DFT results

DFT-PBEsol predicts that CLYC (Cs2LiYCl6) has a heat of formation of -2.2 eV/atom.
DFT-PBEsol gives MgTaCu4 (F-43m) a DOS near EF (about ±0.2 eV) of 0.690 states/eV per atom, a polycrystalline shear modulus in the Voigt-Reuss-Hill approximation of 70.82 GPa, an E_Hill of 184.1 GPa, an elastic stiffness constant C11 of 226.0 GPa, an elastic stiffness constant C12 of 116.7 GPa and an elastic stiffness constant C44 of 84.25 GPa.
rVV10 predicts that HfSnS2Te2 (P3m1) (+2% uniaxial strain along [11-20]) has a DOS near EF (about ±0.2 eV) of 0.295 states/eV per atom, an E_strain of 1.646 meV atom⁻¹ and a σ_uniaxial (tensile > 0) of 1.008 GPa.
DFT-HSE06 predicts that ZnSiN2 (R3m) (at 9 GPa) has a theoretical energy band gap of 2.2 eV.
DFT-PBEsol gives In2Al2N3As (Pmm2) a lowest ω_opt(Γ) (< 0 if imaginary) of 65.83 cm⁻¹.
DFT-PBEsol predicts that Mn2SiSe4 (Cmmm) has a DOS near EF (about ±0.2 eV) of 0.322 states/eV per atom, a polycrystalline shear modulus in the Voigt-Reuss-Hill approximation of 33.71 GPa, an E_Hill of 83.61 GPa, a maximum site-projected spin moment of 3.907 Bohr magnetons, a νH of 0.240 and a polycrystalline P-wave velocity of 4.260 km/s.
DFT-r2SCAN gives Zr4LiCu (Cmmm) a volume per atom of 20 Å³/atom.
DFT (LDA) gives CGeSi6 (Amm2) (remark: doubtful: it includes the strain energy of another functional's geometry) a heat of formation of 0.2 eV/atom.
vdW-DF2 gives HgSnS2 (P4/mmm) a DOS near EF (about ±0.4 eV) of 0.288 states/eV per atom, a polycrystalline shear modulus in the Voigt-Reuss-Hill approximation of 19.80 GPa, an E_Hill of 52.10 GPa, a frequency of the highest optical mode at Γ in the computed cell of 194.4 cm⁻¹ and a νH of 0.315.
rVV10 gives Sb2Se2Te (R3m) (uniaxial strain ε = -3% along [0001]) an E_strain of 3.123 meV atom⁻¹ and a σ_uniaxial (tensile > 0) of -1.125 GPa.
DFT-HSE06 predicts that LuAgSeTe (R-3m) has a conduction-band effective mass of 0.46 m0.
DFT-PBEsol predicts that Pt3CuAl2 (P3m1) has a volume per atom of 14 Å³/atom.